First-principles data

Task: estimate the PBEsol on HSE06 geometries result for F on O's site next to Si on Hf's site in HfZrO4 (Pc) (polar orthorhombic phase, Hf and Zr in alternate (001) planes, charge 0, spin 1/2, on the O site with 2 Hf and 1 Zr at a mean 2.11 Å, about C1 symmetry, nucleus: O with 1 Si at 1.70 Å and 2 Zr at 2.11 to 2.26 Å, 1.7 Å from the atom with the most spin) (remark: this charge is never the stable one).
Answer: isotropic part of the ¹⁷O hyperfine tensor -40.1 MHz, anisotropic part b of the ¹⁷O hyperfine interaction (A∥ = a_iso + 2b) -5.59 MHz, ¹⁷O CQ -2.94 MHz and ∫(ρ↑ − ρ↓) dV over the atom's Voronoi cell 0.039 electrons

Q: What does ωB97M(2) with measured sublimation enthalpies give for the reaction IrCp(CO)2(g) + 9/5 N2H4(g) → Ir(s) + 18/5 HCN(g) + 2 CO(g) + 3/2 H2(g) + 7/5 CH4(g) (remark: the same calculation in ωB97M-V missed its lab check)?
A: The reaction enthalpy at 298 K is 2.28 eV.

Q: What does r2SCAN give for an O atom (bonded to 1 In and 3 Zn; 2.76 Å from the defect) at an O vacancy holding one H (charge +1; as H on metal; the missing O was bonded to 3 In and 1 Zn; nearest metals In at 2.0 Å, In at 2.1 Å, Zn at 2.5 Å, In at 2.6 Å and Zn at 3.2 Å) in amorphous indium gallium zinc oxide with an atomic ratio of In:Ga:Zn = 2:1:3 (remark: such values missed their lab check; a learned potential made the glass)?
A: The ¹⁷O quadrupolar coupling constant C_Q is -1.12 MHz and the asymmetry parameter of the nuclear quadrupole interaction is 0.12.

Task: estimate the optB88-vdW//rev-vdW-DF2 result for SiH₄* → SiH₃* + H* on NbSi₂(101̄2), Si-terminated, 3.9 N(CH₃)₂ nm⁻² precoverage (supercell area of 1.53 nm²) (remark: the same calculation in rev-vdW-DF2 missed its lab check on clean surfaces' barriers; the layer rearranges into a higher form than its reference, and a lower one may exist; it may split as it lands).
Answer: barrier height from the adsorbed reactant to the transition state 0.00 eV

Task: estimate the DD-PBE0 on HSE06 geometries result for the Li_Ga–Zn_Ga center in β-Ga₂O₃ (C2/m, No. 12) (charge 0, spin 1/2, on the Ga site with 4 O at a mean 1.84 Å and the Ga site with 4 O at a mean 1.84 Å, about C1 symmetry, nucleus: Zn with 4 O at 1.87 to 2.13 Å, part of the defect, 3.2 Å from the atom with the most spin) (remark: the isotropic part lacks core polarization).
Answer: isotropic part of the zinc-67 hyperfine coupling -8.17 MHz and Zn-67 anisotropic HFCC A_dip (A∥ = A_iso + 2A_dip) -0.46 MHz

Q: What does r2SCAN+rVV10 give for antipolar orthorhombic (Pbca) Hf0.5Zr0.5O2 with Sr on 3.12% of the cation sites and compensating vacancies on 1.56% of the O sites (clamped to the polar phase's (111) plane at +3% biaxial strain, in its own lowest orientation, one quasi-random Zr16Hf15SrO63 cell)?
A: The ECN of Sr is 6.8, the mean bond length of strontium atoms is 2.504 Å, the ECN of Hf is 6.6, the mean bond length of hafnium atoms is 2.143 Å, the ECN of Zr is 6.6 and the mean bond length of zirconium atoms is 2.162 Å.

Q: What does r2SCAN + harmonic transition-state theory give for a Ge dangling bond with mixed back-bonding (two Si, one Ge) near SiO₂-covered relaxed Si₀.₅Ge₀.₅(001) (0.9 Å into the Si0.5Ge0.5 from interface 1, total charge 0, reaction: Ge-H → H in one of that atom's back bonds) (remark: one path at one site in one model; the products have a lower arrangement; only H's modes are counted, with one too many at the saddle; no tunnelling; the same calculation in HSE06 missed its lab check)?
A: The kH/kD for the reverse reaction at 125 °C is 0.9 and the kH/kD for the reverse reaction at 400 °C is 1.0.

Task: estimate the r2SCAN+rVV10 result for the reaction MoO2Cl2 → MoO2Cl* + Cl* (dissociative adsorption) on bare cubic TaN(100), distorted (1.54 nm² supercell) (remark: not checked against measurements; its electronic state is in doubt; the ideal slab's distortion is peculiar to this cell).
Answer: energy of reaction from isolated reactants to product, at the best site identified -5.79 eV

Q: What does r2SCAN give for an O atom (bonded to 2 In and 1 Ga; 3.62 Å from the defect) at interstitial H (charge +1; as a hydroxyl; nearest metals In at 2.7 Å, In at 2.7 Å, In at 2.8 Å, Ga at 3.1 Å and In at 3.5 Å) in amorphous In-Ga oxide (In:Ga = 3:1) (remark: such values missed their lab check; a learned potential made the glass)?
A: The ¹⁷O quadrupolar coupling constant C_Q is 4.62 MHz and the asymmetry parameter of the nuclear quadrupole interaction is 0.77.

Task: estimate the r2SCAN-D4//ωB97X-D3(BJ) result for Sn(CH₃O)(CH₃)₃ + CH₃OH → Sn(CH₃O)₂(CH₃)₂ + CH₄ (gas-phase protonolysis) (remark: the same calculation in ωB97M-V missed its lab check on activation energies).
Answer: activation enthalpy at 298 K relative to the separated reactants on the singlet surface 88.9 kJ mol⁻¹

Task: estimate the r2SCAN result for an O atom (bonded to 2 Ga and 1 Zn; 2.45 Å from the defect) at an O vacancy with one H 2.0 Å away (charge -1; as H on metal; the missing O was bonded to 2 Ga and 2 Zn; the metals nearest to the vacant site are Ga at 1.5 Å, Zn at 1.6 Å, Ga at 2.0 Å, Zn at 2.7 Å and Zn at 2.8 Å) in amorphous Ga-Zn oxide (Ga:Zn = 2:1) (remark: not checked against measurements; a learned potential made the glass; metals trap two of the electrons; without the cell's charged background, about 0.2 eV higher per unit of positive charge; with the core hole its sign may differ).
Answer: initial-state O 1s binding energy relative to the average for oxygen in the defect-free film -0.67 eV and initial-state O 1s core-level binding energy shift relative to the same atom in the defect-free structure -0.31 eV

Task: estimate the r2SCAN result for a Zn atom (bonded to 4 O; 2.40 Å from the defect) at interstitial H (charge +1; as a hydroxyl; nearest metals Zn at 2.4 Å, Zn at 2.4 Å, Zn at 2.7 Å, In at 2.8 Å and Ga at 2.9 Å) in amorphous InGaZnO4 of low density (5.24 g/cm³) (remark: such values missed their lab check; a learned potential made the glass; includes a lasting rearrangement of the glass; the sign means little, as η is near 1).
Answer: ⁶⁷Zn quadrupolar coupling constant C_Q 26.0 MHz and asymmetry parameter of the nuclear quadrupole interaction 0.90